HSE12 gives the monoclinic Mg3Ag2Ga9 (010) surface [#12] (9.6 Å film) a calculated band gap of 0.00 eV.

r²SCAN predicts that HfTiNi2Cu2Ga2 [P-4m2] has a lattice constant a of 4.219 Å and a lattice constant c of 6.028 Å.

r²SCAN gives the monoclinic LiTlZnSe2 (010) surface [#12] (8.3 Å film) an electron affinity of 2.81 eV.

PET-OMat-S (machine-learned potential) gives B2 CoAl [Pm-3m] a volume of 11.6 Å³ per atom.